[PBEsol] niccolite (NiAs), ε_biax = +2% in the (0001) plane: out-of-plane strain ε⊥ for the (0001) orientation = -1.724 %
[PBEsol] KLaS₂ (R3̄m), ε_biax = +3% in the (0001) plane: out-of-plane strain ε⊥ for the (0001) orientation = -2.530 %